DFT results

Within r2SCAN+rVV10, orthorhombic La₄SbTeSe₂ (Imma) is found to have a states at the Fermi level per eV per atom of its element (Se 4p) of 0.049.
Within r2SCAN meta-GGA, tetragonal La₂Zn₄In₃Ga (P-4m2) is found to have a states at the Fermi level per eV per atom of its element (Ga 4p) of 0.26.
monoclinic Ti₃NbZn (C2/m) was studied in r2SCAN meta-GGA, where its states at the Fermi level per eV per atom of its element (Ti 3d) equals 1.02, its states at the Fermi level per eV per atom of its element (Nb 4d) equals 0.73 and its states at the Fermi level per eV per atom of its element (Zn 3d) equals 0.016.
monoclinic Ba₄IrAg (C2/c) was studied in r2SCAN meta-GGA, where its states at the Fermi level per eV per atom of its element (Ba 5d) equals 0.39, its states at the Fermi level per eV per atom of its element (Ir 5d) equals 0.11 and its states at the Fermi level per eV per atom of its element (Ag 4d) equals 0.010.
tetragonal Na₄LiBi₅ (P4/mmm) was studied in r2SCAN+rVV10, where its states at the Fermi level per eV per atom of its element (Bi 6s) equals 0.031 and its states at the Fermi level per eV per atom of its element (Bi 6p) equals 0.58.
Fe2Pt (Immm) was studied in r2SCAN meta-GGA, where its states at the Fermi level per eV per atom of its element (Fe 3d) equals 0.55 and its states at the Fermi level per eV per atom of its element (Pt 5d) equals 0.24.
Within r2SCAN meta-GGA, rhombohedral YNi₄As₂ (R-3m) is found to have a states at the Fermi level per eV per atom of its element (Y 4d) of 0.36, a states at the Fermi level per eV per atom of its element (Ni 3d) of 0.67, a states at the Fermi level per eV per atom of its element (As 4s) of 0.024 and a states at the Fermi level per eV per atom of its element (As 4p) of 0.24.
cubic SrRhGe (P2₁3) was studied in r2SCAN meta-GGA, where its states at the Fermi level per eV per atom of its element (Sr 4d) equals 0.54, its states at the Fermi level per eV per atom of its element (Rh 4d) equals 0.77, its states at the Fermi level per eV per atom of its element (Ge 4s) equals 0.067 and its states at the Fermi level per eV per atom of its element (Ge 4p) equals 0.79.
orthorhombic Ca₃Ir₃Zn (Cmcm) was studied in r2SCAN meta-GGA, where its states at the Fermi level per eV per atom of its element (Ca 3d) equals 0.13, its states at the Fermi level per eV per atom of its element (Ir 5d) equals 0.68 and its states at the Fermi level per eV per atom of its element (Zn 3d) equals 0.021.
Within r2SCAN meta-GGA, tetragonal CaCoRuSi₂ (I-4m2) is found to have a states at the Fermi level per eV per atom of its element (Ca 3d) of 0.43, a states at the Fermi level per eV per atom of its element (Co 3d) of 0.74, a states at the Fermi level per eV per atom of its element (Ru 4d) of 0.68 and a states at the Fermi level per eV per atom of its element (Si 3p) of 0.27.
Within r2SCAN meta-GGA, YPt2CuGa (I-4m2) is found to have a states at the Fermi level per eV per atom of its element (Y 4d) of 0.49, a states at the Fermi level per eV per atom of its element (Pt 5d) of 0.20, a states at the Fermi level per eV per atom of its element (Cu 3d) of 0.13, a states at the Fermi level per eV per atom of its element (Ga 4s) of 0.086 and a states at the Fermi level per eV per atom of its element (Ga 4p) of 0.43.
Within r2SCAN meta-GGA, monoclinic YZrNi₂ (P2₁/m) is found to have a states at the Fermi level per eV per atom of its element (Y 4d) of 0.70, a states at the Fermi level per eV per atom of its element (Zr 4d) of 0.91 and a states at the Fermi level per eV per atom of its element (Ni 3d) of 0.28.